First-principles data

Crystal; System; Method; Remark; Result
wurtzite CoO(0001) with 5.7 bridging OH per nm² (a model of cobalt's native oxide), carrying the product of O-H* + Mo(NtBu)2(NMe2)2 → O-Mo(NtBu)2(NMe2)* + HNMe2; reaction Mo(NtBu)2(NMe2)* + H2 → MoH(NtBu)(NHtBu)(NMe2)*, 1.40 nm² cell; HSE06-D3(BJ)//r2SCAN+rVV10; "not checked against measurements; the reference surface relaxed to a lower form"; "reaction barrier from the adsorbed state 1.16 eV; apparent barrier (transition state vs. separated reactants) 1.07 eV; reaction energy from the separated reactants to the adsorbed products -0.22 eV"
amorphous HfO2 surface bearing 6.7 OH groups per nm²; "reaction C8H11O3Si* + H2O → C8H12O3Si + OH* at a full inhibitor layer of trimethoxy(phenyl)silane (bound by SiPh(OMe)3 + H* → SiC8H11O2* + CH4O; 2.5 per nm²), simulation cell cross-section 1.19 nm²"; HSE06-D3(BJ)//r2SCAN+rVV10; "r2SCAN+rVV10 missed its lab check on layers' densities and losses; a higher saddle may lie on the way; an unconfirmed saddle; one patch of a glass that a learned potential made"; "reaction barrier from the adsorbed state 1.12 eV; apparent barrier (transition state vs. separated reactants) 0.50 eV"
β-Si3N4(0001) with 6.0 OH and 6.0 NH per nm², carrying the product of O-H* + Ru(EtCp)(NC4H4) → O-Ru(EtCp)* + pyrrole; reaction Ru(EtCp)* + H2 → RuH* + EtCpH, 1.50 nm² cell; ωB97M-V//r2SCAN+rVV10; "not checked against measurements; a spin crossing wasn't calculated; the saddle may be that of another motion; the slab has a lower form"; "reaction barrier from the adsorbed state 4.76 eV; apparent barrier (transition state vs. separated reactants) 4.17 eV"
Pt (111), bare; "reaction [C5H4N]* + MoCl5 → Cl* + [C5H4N]MoCl4* at a full inhibitor layer of pyridine (bound by pyridine → C5H4N* + ½ H2; 4.2 per nm²), simulation cell cross-section 1.67 nm²"; optB88-vdW//r2SCAN+rVV10; "not checked against measurements; from a constrained structure, not a true saddle; the adsorbed precursor is ionized, so this holds only at about one per cell"; reaction barrier from the adsorbed state 1.77 eV